DFT results

Within HSE06 ΔSCF on r²SCAN+rVV10 geometries, a Sn atom (in a molecule with no bond to the surface; bonded to 4 N) of intact adsorbed Sn(NMe2)4 on OH-terminated α-cristobalite SiO2(101) bearing 4.9 single Si–OH groups per square nanometer (adsorbate coverage of 0.61 per nm²) (remark: not checked against measurements) is found to have a core-level Sn 3d5/2 binding-energy shift (relative to Sn bonded to 4 N in gaseous Sn(NMe2)4) of 1.28 eV.
A surface Sn atom (bonded to 4 O and 2 F; 2.1 Å below the surface's top heavy atom; one of 6 alike) of fluorinated rutile SnO2(110), with 4.7 terminal F and 4.7 bridging F per nm² was studied in PBEsol ΔSCF on r²SCAN+rVV10 geometries (remark: its lab check passed, but had no case like this), where its core-level Sn 3d5/2 binding-energy shift (relative to the substrate's own line) equals 0.61 eV.
A Sn atom (in C6H18N3Sn; bonded to 3 N) of reacted Sn(NMe2)4 (split into C6H18N3Sn (on Si) and C2H6N (on Si)) on bare Si(100), with buckled dimers (p(2×2)) (coverage 0.85 per nm²) was studied in PBEsol ΔSCF on r²SCAN+rVV10 geometries (remark: not checked against measurements; other products may be lower), where its core-level Sn 3d5/2 binding-energy shift (relative to Sn bonded to 4 N in gaseous Sn(NMe2)4) equals -0.13 eV.